DFT results

Task: estimate the hybrid DFT (HSE06) result for potassium tetraperoxotantalate(V) (I-42m, tetragonal).
Answer: calculated Eg^dir 5.67 eV and calculated band gap in the presence of spin-orbit coupling 5.51 eV

Task: estimate the DFT (r2SCAN) result for LiCuAl2 (Fm-3m).
Answer: mass per unit volume 3.86 g/cm3, E_coh 3.36 eV atom⁻¹ and density of states at the Fermi level 0.196 per eV per atom